{"compound": "ReMoAu10", "space_group": "Imm2, no. 44", "method": "DFT (PBEsol)", "volume [Å³/atom]": 16.6}
{"compound": "La3GeS2", "space_group": "Immm, no. 71", "method": "MS0", "density of states within about 0.2 eV of the Fermi level [states/eV per atom]": 0.323}
{"compound": "TeO3", "space_group": "P6322", "system": "Nb substituting for Te, 1 in 12", "method": "r²SCAN+D3(BJ)-ATM", "substitution energy [eV]": -5.11}
{"compound": "MnFe2PdNi2", "space_group": "P4/mmm", "system": "(110) surface, 5.5 Å film", "method": "DFT (PBEsol)", "density of states within about 0.2 eV of the Fermi level [states/eV per atom]": 0.889, "spin polarisation near the Fermi level [%]": -49.31, "largest spin moment on one atom [μB]": 3.857}
{"compound": "PdIn", "space_group": "C2/m, no. 12", "system": "neutral point defect Vac_In (next to 5 In and 6 Pd), 30 atoms/cell", "method": "DFT (PBEsol)", "density of states within about 0.4 eV of the Fermi level [states/eV per atom]": 0.397}
{"compound": "MoGeO4(1 1 0) slab", "space_group": "I41md, no. 109", "system": "6.8 Å thick", "method": "DFT-LDA", "remark": "doubtful: it includes the strain energy of another functional's geometry", "surface energy [J/m2]": 1.07}
{"compound": "CaAuAlGe", "space_group": "R3m, no. 160", "method": "PET-MAD-S 1.6 (machine-learned potential)", "volume [Å³/atom]": 21.7}
{"compound": "IrNiSn4", "space_group": "P4/mmm", "system": "(101) surface, 3.6 Å film", "method": "HSE06 hybrid DFT", "remark": "doubtful", "density of states within about 0.2 eV of the Fermi level [states/eV per atom]": 0.498}
{"compound": "Sr6Rh2Ag(10-10) slab", "space_group": "P-31m, no. 162", "system": "12.7 Å thick", "method": "DFT (PBEsol)", "surface energy [J/m2]": 0.59}
{"compound": "CrS2", "space_group": "R3m, no. 160", "system": "isolated sheet, number of layers: 3", "method": "LAK", "hole mass (harmonic mean over directions) [m_e]": 1.776}
{"compound": "Sr4Bi2Sb", "space_group": "I-42d, no. 122", "method": "HSE06 hybrid DFT", "density of states within about 0.4 eV of the Fermi level [states/eV per atom]": 0.617}
{"compound": "Sc2IrPt(1 1 0) slab", "space_group": "P4/mmm, no. 123", "system": "4.5 Å thick", "method": "HISS", "work function [eV]": 3.69}
{"compound": "Fe4Co3", "space_group": "R-3m, no. 166", "method": "DFT (PBEsol)", "elastic constant C13 [GPa]": 117.6, "elastic constant C33 [GPa]": 423.9, "elastic constant C44 [GPa]": 94.45, "largest spin moment on one atom [μB]": 2.719, "Poisson's ratio (Hill average)": 0.288, "longitudinal speed of sound in a polycrystal [km/s]": 6.514}
{"compound": "Ag2ZnSnS4", "space_group": "I-42m, no. 121", "system": "point defect I_S, substitution level 1/16", "method": "HSE06 hybrid DFT", "remark": "doubtful: it includes the strain energy of another functional's geometry", "substitution energy [eV]": 1.22}
{"compound": "Hf2Ta2S4TeSe3", "system": "isolated sheet", "method": "r2SCAN meta-GGA", "remark": "doubtful", "work function [eV]": 5.03}
{"compound": "MgNi4As2(0 0 1) slab", "space_group": "P42/mnm, no. 136", "system": "3.7 Å thick", "method": "HSE06 hybrid DFT", "density of states within about 0.2 eV of the Fermi level [states/eV per atom]": 0.528}
{"compound": "Ti2NbZn", "space_group": "P4/mmm", "system": "Ta substituting for Nb, 1 in 8", "method": "r2SCAN meta-GGA", "substitution energy [eV]": 0.15}
{"compound": "Pb3O4", "space_group": "Pbam, no. 55", "system": "point defect Ta_Pb (site 1 of 2), substitution level 1/12", "method": "DFT-LDA", "remark": "doubtful: it includes the strain energy of another functional's geometry", "substitution energy [eV]": -6.42}
{"compound": "Ta5Nb4Pd", "space_group": "P4/mmm, no. 123", "method": "r2SCAN meta-GGA", "lattice constant a [Å]": 3.298, "lattice constant c [Å]": 16.26, "density [g/cm³]": 12.98, "mean distance to the nearest neighbour [Å]": 2.829, "shortest distance between two atoms [Å]": 2.808}
{"compound": "Ba2Au6Ge3", "space_group": "P-62m", "method": "HSE06 hybrid DFT", "remark": "doubtful: it includes the strain energy of another functional's geometry", "energy of formation [eV/atom]": -0.43}
{"compound": "SrCd2", "system": "thin film exposing the (110) face, ≈11 Å thick, Cd → Mg substitution at the outermost Cd sites", "method": "HSE12", "theoretical band gap [eV]": 0.00}
{"compound": "YNi2Al3", "space_group": "P6/mmm, no. 191", "method": "r2SCAN meta-GGA", "lattice constant a [Å]": 8.983, "lattice constant c [Å]": 4.040, "experiment": "a = 9.02, c = 4.07 Å (HoNi2.6Ga2.4 type)"}
{"compound": "MnAg3Se4(1 0 0) slab", "space_group": "I-42m, no. 121", "system": "14.6 Å thick", "method": "DFT (PBEsol)", "density of states within about 0.2 eV of the Fermi level [states/eV per atom]": 0.358, "spin polarisation near the Fermi level [%]": 59.10, "largest spin moment on one atom [μB]": 2.721}
{"compound": "SrPd2In(10-10) slab", "space_group": "P63/mmc, no. 194", "system": "7.9 Å thick", "method": "r2SCAN meta-GGA", "work function [eV]": 3.21}
{"compound": "stannite-type Cu2HgSnTe4", "system": "point defect Mn_Cu, substitution level 1/8", "method": "OFR2", "remark": "doubtful: the moment doesn't fit the electron count, so bands are partly filled on this k-mesh", "net spin moment of the cell [μB]": 4.742, "largest spin moment on one atom [μB]": 4.202}
{"compound": "Mn5Si3-type Zr5Si3", "space_group": "P63/mcm", "system": "Cd substituting for Zr (15-fold site), 1 in 20", "method": "r²SCAN+SOC", "remark": "doubtful: it includes the strain energy of another functional's geometry", "substitution energy [eV]": 2.02}
{"compound": "ZrWMo2S8", "space_group": "P-6m2, no. 187", "method": "r²SCAN+SOC", "remark": "doubtful: the cell's symmetry or starting geometry may have kept it from a lower structure", "density of states within about 0.4 eV of the Fermi level [states/eV per atom]": 0.138}
{"compound": "ScTiMn4", "space_group": "F-43m", "system": "Ta substituting for Sc, 1 in 4", "method": "r2SCAN meta-GGA", "remark": "doubtful", "density of states within about 0.4 eV of the Fermi level [states/eV per atom]": 0.770, "spin polarisation near the Fermi level [%]": 43.20, "net spin moment of the cell [μB]": 15.57, "largest spin moment on one atom [μB]": 1.589}
{"compound": "HfZr3Rh4Cu4Zn4", "space_group": "I222, no. 23", "method": "r2SCAN meta-GGA", "density [g/cm³]": 9.504, "mean distance to the nearest neighbour [Å]": 2.733, "lattice constant a [Å]": 5.669, "lattice constant b [Å]": 7.503, "lattice constant c [Å]": 11.33, "mean distance from Hf to its 12 nearest neighbours [Å]": 2.763}
{"compound": "L12 TaIr3", "system": "point defect Mn_Ta, substitution level 1/8", "method": "r2SCAN meta-GGA", "remark": "doubtful", "substitution energy [eV]": 2.06}
{"compound": "HfTiVS4Te2", "space_group": "Cm, no. 8", "method": "MS-PBEl", "theoretical band gap [eV]": 0.00}
{"compound": "LaScGa2", "space_group": "Fm-3m, no. 225", "method": "r2SCAN meta-GGA", "volume [Å³/atom]": 22.8}